Computed values

t-HfO2:Ca (P42/nmc) with 3.12% Ca on the cation sublattice and 1.56% charge-compensating V_O on the O sublattice, epitaxially strained to the (001) plane of the polar phase at -3% biaxial strain, in its own lowest-energy orientation, single Hf31CaO63 SQS
functional: r2SCAN+rVV10
remark: this method missed its lab check
orientationally averaged static dielectric constant, clamped cell: 57.5
static ε_33^S/ε_0 (axis 3 along both the film normal and the fourfold axis): 18.0
ε_min^S (static, smallest principal value): 17.9
intermediate principal value of the clamped static dielectric tensor: 57.4
maximum principal value of the clamped static dielectric tensor (constant strain): 97.3

low-density amorphous InGaZnO4 (5.53 g/cm³), O atom (bonded to 2 In, 1 Ga and 1 Zn; 3.73 Å from the defect) (the higher in coupling of 2 such) at interstitial H (charge +1; as a hydroxyl; nearest metals Zn at 2.3 Å, Zn at 2.4 Å, In at 2.5 Å, Ga at 2.7 Å and Ga at 3.4 Å)
functional: r²SCAN
remark: such values missed their lab check; a learned potential made the glass
NQCC C_Q for ¹⁷O: 3.82 MHz
electric field gradient asymmetry parameter: 0.46

clean (111) surface of iridium, C atom (in CH3Zn; bonded to 3 H and Zn) of reacted ZnMe2 (split into CH3Zn (on Ir) and CH3 (on Ir)), 0.98 nm⁻² coverage
functional: PBEsol ΔSCF on r2SCAN+rVV10 geometries
remark: its lab check passed, but had no case like this; other products may be lower; a charge-transfer final state, so the main line may lie higher
Fermi-referenced C 1s XPS binding energy calibrated to a single measured peak: 282.74 eV

hydroxylated α-Al2O3(0001) surface (15.3 bridging OH nm⁻²), reaction (O)2Al(OiPr)* + H2O → (O)2Al(OH)* + iPrOH (co-reactant's ligand exchange; following O-H* + AlMe2(OiPr) → O-AlMe(OiPr)* + CH4 and then O-H* + O-AlMe(OiPr)* → (O)2Al(OiPr)* + CH4; the grafted Al is bonded to one Al, two O and one OH of the surface), cell cross-section 1.37 nm² parallel to the surface
functional: RPBE//r2SCAN+rVV10
remark: not checked against measurements
pre-reaction adsorption energy, negative when bound: -0.23 eV
net reaction energy including product desorption, from separated reactants to separated products: -0.19 eV
reaction energy to the adsorbed product state, referenced to the separated reactants, before desorption: 0.01 eV
ΔE_des of the gaseous product: -0.21 eV

180-degree domain wall lying in (100) in ferroelectric Pca21 HfO2, biaxially strained by -3% across the polar direction, tetragonal pattern kept, polar layers in register
functional: GGA-PBEsol
remark: not checked against measurements
domain wall energy density: 303.6 mJ/m²
barrier for the whole wall to move one step, with oxygen staying in its cation tetrahedron: 78.3 mJ/m²
cross-wall polarization change (O staying in its cation tetrahedron): 127.2 μC/cm2

La2H5 in I4_1/amd, tetragonal, r2SCAN lattice parameters and atomic positions
functional: LAK
product of bulk resistivity and electron mean free path for current along a, with constant mean free path: 52.8 ×10⁻¹⁶ Ω m²
ρλ along the c axis at constant λ: 27.7 ×10⁻¹⁶ Ω m²
product of bulk resistivity and electron mean free path ρ_0λ (constant λ, conductivity averaged over directions): 40.5 ×10⁻¹⁶ Ω m²

HfO2:(Gd,Ta) in the polar Pca2₁ phase, on 12.5% and 12.5% of cation sites respectively, relaxed lattice parameters and positions (zero stress), one Hf24Gd4Ta4O64 SQS, no configurational averaging
functional: r2SCAN+rVV10
average QTAIM atomic charge of Gd: 2.20 e
average QTAIM atomic charge of Hf: 2.73 e
average QTAIM atomic charge of Ta: 3.03 e
average QTAIM atomic charge of O: -1.35 e

aqueous cleavage of the Si-O bond of Si(SiH3)3-OH (a cluster model of silicon) by F⁻, 3 added explicit waters, c(etchant) = 1 mol/L, along the associative path
functional: DLPNO-CCSD(T)/CBS//B3LYP-D4 plus ωB97M-V/SMD solvation
remark: this method missed its lab check
G(reactant complex) − G(separated reactants) at 25 °C: 21.7 kJ mol⁻¹
ΔG of TS1 for Si-F bond formation at 25 °C with respect to the separate reactants: 53.6 kJ mol⁻¹
relative Gibbs energy of the intermediate adduct (25 °C, separated reactants taken as zero): 48.8 kJ mol⁻¹
G(TS2) − ΣG(isolated reactants) for Si–O bond breaking with 2 H transfers at 25 °C: 92.2 kJ mol⁻¹
free energy of the product complex with respect to the isolated reactants at 25 °C: 49.5 kJ mol⁻¹

β-ZrF4(-111) surface, reaction Zr(CH3)* + F* + Al(CH3)3(g) → Zr(CH3)2* + AlF(CH3)2(g) at a top Zr atom (originally bonded to 6 F), simulation cell with a 1.80 nm² cross-section parallel to the surface
functional: rev-vdW-DF2//r2SCAN+rVV10
remark: not checked against measurements
ΔE_uptake of the ligand: 0.73 eV

reaction HF* → F* + H* on Mo/Si-terminated tetragonal MoSi2(110)
functional: harmonic transition-state theory on rev-vdW-DF2
remark: this method missed its lab check on barriers
base-10 logarithm of the forward reaction rate constant in s⁻¹ at 200 °C: 9.6
base-10 logarithm of the forward reaction rate constant in s⁻¹ at 300 °C: 10.0
base-10 logarithm of the forward reaction rate constant in s⁻¹ at 400 °C: 10.3
common logarithm of the rate constant of the back reaction in s⁻¹ per site, at 300 °C and unit coverages: 1.5
log10 γ at 300 °C, γ = reaction probability per gas-surface collision: -1.5

W in Im-3m, N migration by the interstitial mechanism, under 1 bar each of NH3 and H2, as if the solution stayed dilute and no compound formed
functional: RPBE + harmonic transition-state theory on rescaled r2SCAN geometries and vibrations
remark: the same calculation in r2SCAN missed its lab check on diffusivities
log₁₀ of the permeability Φ (atoms m⁻¹ s⁻¹) at 100 °C: -17.2
log₁₀ of the permeability Φ (atoms m⁻¹ s⁻¹) at 400 °C: 1.0
log₁₀ of the permeability Φ (atoms m⁻¹ s⁻¹) at 800 °C: 9.7

HBr/C54-TiSi2(111) (Si-terminated, Si precoverage 18.4 nm⁻²), 1.36 nm² of surface per periodic cell
functional: rev-vdW-DF2
remark: the surface itself rearranges; the layer rearranges into a lower form than its reference; an adsorbed state may be short-lived; the layer is metastable
net atoms-in-molecules (AIM) charge of the adsorbate: -0.13 e
ΔΦ (after minus before adsorption): 0.24 eV
harmonic ν_max of the adsorbate: 1637 cm-1